| Compound | Symmetry | System | Theory | Remark | Surface energy per unit area [J/m²] |
|---|---|---|---|---|---|
| BaPtGe | P213 | (210)-oriented surface | r²SCAN | - | 0.9 |
| CdP2 | Pna21 | (111) surface | r2SCAN+rVV10 | may be polar | 0.8 |